Calculations on R-3c Al2O3(11-23) on Cmc21 Ge2ON2(110), fit 2 with r²SCAN+rVV10 yield a work of separation of 1.73 J/m², a shortest distance across of 1.79 Å and an interface dipole of -0.522 eV. With r²SCAN+rVV10, we obtain for a K2SiF6 (111) [Fm-3m]/MgCl2 (0001) [P-3m1] junction a work of separation of 0.175 J/m², a shortest distance across of 3.21 Å and an interface dipole of -0.141 eV. With r²SCAN+rVV10, we obtain for Fm-3m KBr(110) on Immm CsS(011) a work of separation of 0.277 J/m², a shortest distance across of 3.13 Å and an interface dipole of 0.541 eV. With r²SCAN+rVV10 with HSE06 band edges, we obtain for P-3m1 La2O2S(01-11) on P4/nmm LaCuOSe(101) a valence offset (film less substrate) of -1.41 eV and a conduction offset (film less substrate) of 0.0483 eV. With HSE06 + spin-orbit coupling, we obtain for Ge/In0.25Al0.75As on GaAs(110) (remark: this method failed a lab check: barrier for electrons) an electron barrier from the first layer into the second of 0.0208 eV. With r²SCAN with HSE06 band edges, we obtain for the GaAs (100)–PtSi interface (remark: this method failed a lab check: a barrier's change between two contacts on one III–V crystal; this method failed a lab check: a barrier's change between two nitrides or other such compounds on Si or Ge) an electron barrier of 0.707 eV and a hole barrier of 0.518 eV. Calculations on BaF2 (110) [Fm-3m] deposited on CuInO2 (01-12) [R-3m] with r²SCAN+rVV10 with HSE06 band edges yield a valence offset (film less substrate) of -3.69 eV and a conduction offset (film less substrate) of 3.46 eV. Calculations on Y on BAs(001) with r²SCAN yield an interface energy of -2.09 J/m². Calculations on the BAs (001)–Ti interface with r²SCAN with HSE06 band edges (remark: this method failed a lab check: a barrier's change between two contacts on one III–V crystal; this method failed a lab check: a barrier's change between two nitrides or other such compounds on Si or Ge) yield an electron barrier of 1.15 eV and a hole barrier of 0.607 eV. With r²SCAN+rVV10, we obtain for I4/mmm In(001) on Fm-3m CdO(100) a shortest distance across of 2.39 Å and an interface dipole of 0.394 eV. Calculations on NaF (100) [Fm-3m] deposited on AgI (100) [F-43m] with r²SCAN+rVV10 with HSE06 band edges yield a valence offset (film less substrate) of -3.09 eV and a conduction offset (film less substrate) of 3.47 eV. With r²SCAN, we obtain for Cr7C3 (space group P63mc) a shear modulus of 112 GPa and a Young's modulus of 287 GPa. Measurements on Cr7C3 (phase not stated) find a Young's modulus of 360 GPa (298 K). Calculations on Pm-3m ScPt(110) on I-43m Li3NbO4(110) with r²SCAN+rVV10 with HSE06 band edges (remark: this method failed a lab check: a barrier's change between two metals on one substrate) yield an electron barrier of 1.27 eV and a hole barrier of 4.22 eV. With r²SCAN+rVV10 with HSE06 band edges, we obtain for LiCl (100) [Fm-3m] deposited on Li2PdO2 (001) [Immm] a valence offset (film less substrate) of -2.45 eV and a conduction offset (film less substrate) of 2.19 eV. Calculations on the CaF2 (111)–Sc (0001) interface with r²SCAN+rVV10 yield a spacing of 2.04 Å. Calculations on a CdSe (11-20) [P6_3mc]/Te (10-10) [P3_121] junction with r²SCAN+rVV10 yield a work of separation of 0.215 J/m², a shortest distance across of 3.32 Å and an interface dipole of 0.158 eV. Calculations on a TaN (10-11) [P-62m]/PbZrO3 (011) [Pbam] junction with r²SCAN+rVV10 (remark: this method failed a lab check: work of separation) yield a work of separation of 2.05 J/m². With r²SCAN+rVV10, we obtain for R-3m PtCoO2(0001) on R-3c Ga2O3(0001) (remark: this method failed a lab check: work of separation) a work of separation of 3.01 J/m². Calculations on amorphous Ta0.7P0.3O2.5 on GaN with r²SCAN (remark: a learned potential made the glass) yield an insulator density of 5.10 g/cm³ and an insulator's optical permittivity of 3.19. With HSE06, we obtain for ZnIn2SnP4 (space group I-42m) a least vertical distance from the electrons' band to the next, near its edge, in HSE06, up to 5 eV of 0.67 eV. With HSE06, we obtain for ordered In0.8Ga0.2N (space group P2_1) (carriers: electrons) a least vertical distance from the electrons' band to the next, near its edge, in HSE06, up to 5 eV of 2.36 eV. Calculations on MgTaOs2 (space group Fm-3m) with r²SCAN yield a volume of 15.3 Å³/atom. Calculations on a MoB (001) [I4_1/amd]/SrS (100) [Fm-3m] junction with r²SCAN+rVV10 yield a shortest distance across of 2.71 Å and an interface dipole of 1.96 eV. Calculations on a La2BiO2 (101) [I4/mmm]/CdS (110) [F-43m] junction with r²SCAN+rVV10 (remark: this method failed a lab check: work of separation) yield a work of separation of 0.870 J/m².